| compound | space group | method | CIELAB lightness | CIE 1976 a* coordinate | CIELAB b* | chroma C* |
|---|---|---|---|---|---|---|
| CaLaPd4In2 | P-6m2 | r2SCAN | 74 | 12 | 4 | 13 |
| rhombohedral SrMgPdAg | R3m | r2SCAN | 84 | -1 | 11 | 11 |
| hexagonal Zr3Pt2In3 | P-62m | r2SCAN | 79 | 1 | 2 | 3 |
| hexagonal CaRh3Ge2 | P6/mmm | r2SCAN | 84 | -2 | 15 | 15 |
| Au2F | C2 | r2SCAN | 68 | 3 | 7 | 8 |
| orthorhombic Mg6Ag5 | Immm | r2SCAN | 88 | 1 | -4 | 4 |
| monoclinic Ni2AlP | P21/c | r2SCAN | 76 | 0.00 | 6 | 6 |
| monoclinic Ca8RhIn2 | C2/m | r2SCAN | 79 | 0.00 | 4 | 4 |
| tetragonal SrPdCuSbAs | P4/nmm | r2SCAN | 63 | 22 | 4 | 23 |
| monoclinic ScTa2NbC4 | P2/m | r2SCAN | 64 | 1 | -8 | 8 |
| trigonal YbGa2H2 | P-3m1 | r2SCAN | 72 | -1 | -1 | 1 |
| cubic YMgRhIr | F-43m | r2SCAN | 80 | 2 | 9 | 9 |
| cubic ordered Cu4Te0.5S2.5 | F-43m | r2SCAN | 45 | -11 | -15 | 19 |
| orthorhombic La3Pd3Cu2 | Cmcm | r2SCAN | 74 | 4 | 0.00 | 4 |
| tetragonal Mg2AgAu2 | P4/mbm | r2SCAN | 93 | 0.00 | 2 | 2 |
| tetragonal Pd3Cd | I4/mmm | r2SCAN | 82 | 0.00 | 5 | 5 |